Computed values

platinum adatom on iridium (111); r2SCAN+rVV10; distance to the nearest Ir atom (at its lowest site): 2.56 Å; height above the clean surface's outermost atom (at its lowest site): 2.04 Å; Bader charge (at its lowest site): -0.15 e; magnitude of its Hirshfeld spin moment (at its lowest site): 0.00 μB; energy in the hcp hollow less that in the fcc hollow: 0.075 eV
lone Cu adatom on the Ir-alloyed Ta(110) surface, with Ir in 25% of top-layer sites; r2SCAN+rVV10 (remark: the added element's arrangement is assumed); distance to the nearest Ir atom (at its lowest site): 2.49 Å; height above the clean surface's outermost atom (at its lowest site): 1.69 Å; Bader charge (at its lowest site): -0.30 e; magnitude of its Hirshfeld spin moment (at its lowest site): 0.00 μB
adsorbed Cu monomer on a pseudomorphic Ir double layer on Ru(0001); r2SCAN+rVV10 (remark: the program warned about an electronic state; the added element's arrangement is assumed); distance to the nearest Ir atom (at its lowest site): 2.48 Å; height above the clean surface's outermost atom (at its lowest site): 1.92 Å; Bader charge (at its lowest site): 0.32 e; magnitude of its Hirshfeld spin moment (at its lowest site): 0.00 μB; energy in the hcp hollow less that in the fcc hollow: 0.019 eV
a single Mo adatom on one layer of pseudomorphic Ir on Cu(111); r2SCAN+rVV10 (remark: the added element's arrangement is assumed); distance to the nearest Ir atom (at the easiest hop's saddle): 2.35 Å; height above the clean surface's outermost atom (at the easiest hop's saddle): 2.10 Å; Bader charge (at the easiest hop's saddle): 0.86 e; magnitude of its Hirshfeld spin moment (at the easiest hop's saddle): 0.00 μB
single Ir atom adsorbed on a two-monolayer pseudomorphic Ir film on Rh(111); PBEsol (remark: functionals disagree on its spin; the added element's arrangement is assumed); distance to the nearest Ir atom (at its lowest site): 2.45 Å; height above the clean surface's outermost atom (at its lowest site): 1.90 Å; Bader charge (at its lowest site): -0.05 e; magnitude of its Hirshfeld spin moment (at its lowest site): 0.00 μB; energy in the hcp hollow less that in the fcc hollow: -0.024 eV